DFT results

Formula & Symmetry & System & measured & Theory & Phonon-limited resistivity at 300 K [μΩ cm] \\
\hline
BaPd2P2 & P4/mmm & - & - & PBEsol & 21.7 \\
rutile iridium dioxide & - & +1% uniaxial strain along [100] & unstrained IrO2 (rutile, P42/mnm): resistivity 35 μΩ cm (bulk) & PBEsol & 8.0 \\